Simulation summary

HgH2F2O (P21) was studied in r2SCAN+rVV10, where its ΔH_f equals -1.34 eV atom⁻¹.
Within HSE06+D3, HfCaGe2Se6 (R3) is found to have a ΔH_f of -1.02 eV atom⁻¹.